Calculated properties

La4RuCu3 in Pmm2 / PET-OMAD-S (machine-learned potential) (remark: doubtful: it relaxed to a cell whose proportions differ from the given one's by over 8%) / energy of formation: -0.24 eV per atom
Pt2Co5Cu in Cmmm / GGA-PBEsol / mean distance from Co to its 12 nearest neighbours: 2.556 Å
hexagonal potassium copper telluride KCuTe in P-6m2, neutral potassium vacancy, 24-atom cell, from the pure elements / PET-OMat-S (machine-learned potential) / defect formation energy: 1.65 eV
(010)-oriented monoclinic Sr2ScSbO6 surface in P2_1/c, 11.4 Å film / GGA-PBEsol / electron affinity: 3.80 eV